Crystal; Symmetry; Case; Functional; Result
Mn2Ni5Ge; P4/mmm; (112) surface; BEEF-vdW, on RPBE's structures; adsorption energy ΔE_O calculated with the BEEF-vdW functional 0.86 eV
Al4Co5Mn (110); P4/mmm; -; BEEF-vdW, on RPBE's structures; adsorption energy ΔE_O calculated with the BEEF-vdW functional -0.84 eV
Ga2FeMn (111); P4/mmm; -; BEEF-vdW, on RPBE's structures; "adsorption energy ΔE_O calculated with the BEEF-vdW functional -0.27 eV; adsorption energy ΔE_N calculated with the BEEF-vdW functional 0.23 eV; BEEF-vdW adsorption energy of N relative to that of O 0.49 eV"
Pd6TmSi4 (0001); P-6m2; slab: large; BEEF-vdW, on RPBE's structures; adsorption energy ΔE_O calculated with the BEEF-vdW functional -1.32 eV
Fe5Ni2; C2/m; (31-1) surface, slab: large; BEEF-vdW, on RPBE's structures; adsorption energy ΔE_O calculated with the BEEF-vdW functional -0.79 eV
Al4Co5Tc (105); P4/mmm; -; BEEF-vdW, on RPBE's structures; adsorption energy ΔE_O calculated with the BEEF-vdW functional -1.15 eV
CrW (010); Cmmm; -; BEEF-vdW, on RPBE's structures; "adsorption energy ΔE_O calculated with the BEEF-vdW functional -2.10 eV; adsorption energy ΔE_N calculated with the BEEF-vdW functional -2.11 eV; BEEF-vdW adsorption energy of N relative to that of O -0.01 eV"
Zr4Co2N; Fd-3m; (111) surface; BEEF-vdW, on RPBE's structures; adsorption energy ΔE_O calculated with the BEEF-vdW functional -2.85 eV
WScB3 (131); Cmcm; -; BEEF-vdW, on RPBE's structures; adsorption energy ΔE_O calculated with the BEEF-vdW functional -2.58 eV
Ti4AlN3 MAX phase (10-10); -; -; BEEF-vdW, on RPBE's structures; adsorption energy ΔE_O calculated with the BEEF-vdW functional -2.62 eV
Mo3Se4 (10-10); P6_3/m; slab: large; BEEF-vdW, on RPBE's structures; adsorption energy ΔE_O calculated with the BEEF-vdW functional -1.72 eV
Co21W2B6 (111); Fm-3m; -; BEEF-vdW, on RPBE's structures; adsorption energy ΔE_O calculated with the BEEF-vdW functional -1.04 eV
ordered Zr0.25Ti0.75N (100); Pm-3m; -; BEEF-vdW, on RPBE's structures; adsorption energy ΔE_O calculated with the BEEF-vdW functional -0.95 eV
CoHf5Sb2 (100); I4/mcm; slab: large; BEEF-vdW, on RPBE's structures; adsorption energy ΔE_O calculated with the BEEF-vdW functional -3.31 eV
MoV (010); Cmmm; -; BEEF-vdW, on RPBE's structures; "adsorption energy ΔE_O calculated with the BEEF-vdW functional -2.36 eV; adsorption energy ΔE_N calculated with the BEEF-vdW functional -2.09 eV; BEEF-vdW adsorption energy of N relative to that of O 0.26 eV"
AlCo2B2 (111); Cmmm; -; BEEF-vdW, on RPBE's structures; adsorption energy ΔE_O calculated with the BEEF-vdW functional -1.12 eV
FeB-type TiSi (210); Pnma; -; BEEF-vdW, on RPBE's structures; adsorption energy ΔE_O calculated with the BEEF-vdW functional -1.50 eV
RhMn2Ti3 (001); P4/mmm; -; BEEF-vdW, on RPBE's structures; adsorption energy ΔE_O calculated with the BEEF-vdW functional -2.96 eV
NbYN2 (10-14); R-3m; slab: large; BEEF-vdW, on RPBE's structures; adsorption energy ΔE_O calculated with the BEEF-vdW functional -1.06 eV
rock-salt ZrC; Fm-3m; (100) surface; BEEF-vdW, on RPBE's structures; adsorption energy ΔE_O calculated with the BEEF-vdW functional -0.34 eV
CaPd4Sb2; P42/mnm; (211) surface, slab: large; BEEF-vdW, on RPBE's structures; adsorption energy ΔE_O calculated with the BEEF-vdW functional 0.04 eV
β-MoB; Cmcm; (111) surface; BEEF-vdW, on RPBE's structures; "adsorption energy ΔE_O calculated with the BEEF-vdW functional -0.99 eV; adsorption energy ΔE_N calculated with the BEEF-vdW functional -1.03 eV; BEEF-vdW adsorption energy of N relative to that of O -0.04 eV"
Sc5Sb4Se (001); I4/m; slab: large; BEEF-vdW, on RPBE's structures; adsorption energy ΔE_O calculated with the BEEF-vdW functional -0.43 eV
Co2Fe5 (11-20); R-3m; -; BEEF-vdW, on RPBE's structures; adsorption energy ΔE_O calculated with the BEEF-vdW functional -0.76 eV
Nb3ZrC4 (01-18); R-3m; -; BEEF-vdW, on RPBE's structures; adsorption energy ΔE_O calculated with the BEEF-vdW functional -0.238 eV
PtMo (001); Pmma; -; BEEF-vdW, on RPBE's structures; "adsorption energy ΔE_O calculated with the BEEF-vdW functional -0.68 eV; adsorption energy ΔE_N calculated with the BEEF-vdW functional -0.47 eV; BEEF-vdW adsorption energy of N relative to that of O 0.21 eV"
Zr5Si3N (11-22); P6_3/mcm; -; BEEF-vdW, on RPBE's structures; adsorption energy ΔE_O calculated with the BEEF-vdW functional -2.82 eV
D022 Al3Ta (112); -; -; BEEF-vdW, on RPBE's structures; adsorption energy ΔE_O calculated with the BEEF-vdW functional -1.89 eV
PbHf3N (010); Cmcm; -; BEEF-vdW, on RPBE's structures; adsorption energy ΔE_O calculated with the BEEF-vdW functional -3.37 eV
Ti5Si3; P63/mcm; (0001) surface; BEEF-vdW, on RPBE's structures; adsorption energy ΔE_O calculated with the BEEF-vdW functional -3.11 eV
tau-Al3Co20B6 (111); -; -; BEEF-vdW, on RPBE's structures; adsorption energy ΔE_O calculated with the BEEF-vdW functional -0.95 eV
AgPtHf4 (001); P4/mmm; -; BEEF-vdW, on RPBE's structures; adsorption energy ΔE_O calculated with the BEEF-vdW functional -2.73 eV